We ran vdW-DF2 on HexSH adsorbed on bare Co(0001) (coverage 0.68 per nm², intact) (remark: at best metastable, as a reacted form is lower in r2SCAN+rVV10) and found that its d_min(S_ads-Co_surf) is 2.34 Å.